First-principles data

## hydroxylated (-111) surface of monoclinic HfO2 with 2.3 terminal OH/nm² and 2.3 bridging OH/nm², band of the Hf-F stretch of F bonded to Hf and Mo (mixed with the skeletal bend at Mo bonded to five F and two O; Hf-O stretch of OH bonded to two Hf; the lower in wavenumber of 2 such; one mode per cell) at the reacting site before the step O-MoF5* + H2O → O-MoF4(OH)* + HF (earlier: MoF6 binds at O-H and loses F as HF), in-plane cell area of 1.3 nm²
rev-vdW-DF2 results
remark: other bonds also changed, which the equation doesn't show
mean length of the stretching bonds: 2.186 Å

## uncovered (0001) face of ruthenium, band of the C-C stretch of CH bonded to two C and Ru (mixed with the bend of CH bonded to two C and Ru; the higher in wavenumber of 2 such; one mode per cell) at the reacting site before the step C5H5* + H* → CpH (earlier: CpH dissociates at a bond to H), in-plane cell area of 1.0 nm²
rev-vdW-DF2 results
mean length of the stretching bonds: 1.457 Å

## uncovered (111) face of rhodium, band of the antisymmetric Mo-F stretch of F bonded to Mo and Rh (the higher in wavenumber of 2 such; one mode per cell) at the reacting site after the step MoF6 → MoF5* + F*, in-plane cell area of 1.0 nm²
r2SCAN+rVV10 results
remark: the product may have lower forms
mean length of the stretching bonds: 1.965 Å
Cartesian force constant between the bond's two atoms (along the bond): 11.7 eV/Å²

## α-cristobalite SiO2(101) with a single-silanol density of 4.9 nm⁻², band of the O-C stretch of CH3 bonded to O (the lower in wavenumber of 2 such; one mode per cell) at the reacting site after the step Hf-O-H* + Ti(OMe)4 → Hf-O-Ti(OMe)3* + MeOH (earlier: HfCl4 binds at O-H and loses Cl as HCl, then H2O replaces the grafted group's Cl with OH, releasing HCl (three times)), in-plane cell area of 1.6 nm²
rev-vdW-DF2 results
remark: the product may have lower forms
mean length of the stretching bonds: 1.426 Å

## amorphous Si3N4 with 4.3 NH2 and 4.3 NH per nm², band of the symmetric N-H stretch of hydrogen-bonded NH2 bonded to Si (one mode per cell) at the reacting site after the step N-H* + SiMe3(NMe2) → N-SiMe3* + HNMe2, 1.2 nm² cell
r2SCAN+rVV10 results
remark: one small patch, and a learned potential made the glass; the product may have lower forms
mean length of the stretching bonds: 1.013 Å
Cartesian force constant between the bond's two atoms (along the bond): 40.6 eV/Å²
hydrogen-bond length from H to N: 2.06 Å

## otherwise hydrogen-terminated Si(110) surface, band of the Si-H stretch of SiH bonded to three Si (2 modes per cell) at the reacting site after the step SnH4(g) → SnH3* + H* (at two bonded surface atoms (bare Si and bare Si)), in-plane cell area of 1.3 nm²
rev-vdW-DF2 results
remark: the product may have lower forms
mean length of the stretching bonds: 1.506 Å

## hydroxylated α-Al2O3(0001), with 15.3 bridging OH per nm², band of the Al-O stretch of OH bonded to two Al (3 modes per cell) at the reacting site after the step O-H* + HfI4 → O-HfI3* + HI, 1.4 nm² cell
r2SCAN+rVV10 results
remark: the product may have lower forms
mean length of the stretching bonds: 1.806 Å
Cartesian force constant between the bond's two atoms (along the bond): 11.6 eV/Å²

## a-InGaZnO4 surface at a coverage of 6.9 OH/nm², band of the O-H stretch of OH bonded to Ga (one mode per cell) at the reacting site after the step O-H* + O-AlMe2* → (O)2AlMe* + CH4 (earlier: AlMe3 monomer binds at O-H and loses Me as CH4), in-plane cell area of 1.2 nm²
rev-vdW-DF2 results
remark: one small patch, and a learned potential made the glass; the product may have lower forms
mean length of the stretching bonds: 0.973 Å

## H-terminated Ge(100)-(2×1) (one H per dimer atom), band of the N-C stretch of CH2 bonded to C and N (mixed with the N-C stretch of CH3 bonded to N; the lower in wavenumber of 2 such; one mode per cell) at the reacting site after the step Ge-H* + Hf(NEtMe)4 → Ge-Hf(NEtMe)3* + HNEtMe, in-plane cell area of 1.3 nm²
r2SCAN+rVV10 results
remark: the product may have lower forms
mean length of the stretching bonds: 1.454 Å
Cartesian force constant between the bond's two atoms (along the bond): 19.2 eV/Å²
share of the named motion in the band: 40 %